Computed values

At the MACE-MPA-0 (machine-learned potential) level, Si3GeC2 (Cmc21) (+1% uniaxial strain along [100]) shows a V/N of 13.5 Å³/atom. At the r2SCAN meta-GGA level, Sr2Co2CuO5 (Amm2) shows a total magnetic moment per atom of 0.48 μ_B/atom.